| compound | case | functional | remark | C_Q(¹⁷O) [MHz] |
|---|---|---|---|---|
| amorphous In-Ga-Zn oxide (In:Ga:Zn = 1:3:6) | O atom (bonded to 2 In, 1 Ga and 1 Zn; 3.16 Å from the defect) at an O vacancy holding one H (charge -1; as H on metal; the missing O was bonded to 1 In, 2 Ga and 1 Zn; nearest metals Ga at 1.7 Å, Ga at 1.7 Å, Zn at 1.9 Å, In at 2.6 Å and Ga at 3.2 Å) | HSE06 on r²SCAN geometries | such values missed their lab check; a learned potential made the glass; metals trap two of the electrons, and in HSE06 such forms are almost never as stable as charge +1 | 1.95 |
| low-density a-InGaZnO4 (ρ = 4.75 g/cm³) | O atom (bonded to 1 In, 2 Ga and 1 Zn; 3.13 Å from the defect) at an O vacancy (charge 0; the missing O was bonded to 1 In, 1 Ga and 2 Zn; nearest metals Zn at 2.1 Å, Ga at 2.2 Å, In at 2.3 Å, Zn at 2.4 Å and Zn at 3.0 Å) | HSE06 on r²SCAN geometries | such values missed their lab check; a learned potential made the glass | -3.40 |
| a-InGaO (In:Ga = 1:2) | O atom (bonded to 1 In and 2 Ga; 2.89 Å from the defect) at an O vacancy (charge 0; the missing O was bonded to 4 Ga; nearest metals Ga at 1.8 Å, Ga at 2.1 Å, Ga at 2.3 Å, Ga at 2.3 Å and Ga at 3.2 Å) | HSE06 on r²SCAN geometries | such values missed their lab check; a learned potential made the glass | 6.34 |
| amorphous 2:1:2 indium-gallium-zinc oxide | O atom (bonded to 2 In and 1 Zn; 3.35 Å from the defect) at interstitial H (charge -1; as H on metal; nearest metals Zn at 1.7 Å, Zn at 1.7 Å, In at 2.7 Å, In at 3.2 Å and Zn at 3.4 Å) | LAK on r²SCAN geometries | such values missed their lab check; a learned potential made the glass; usually not the lowest form at this charge | 3.91 |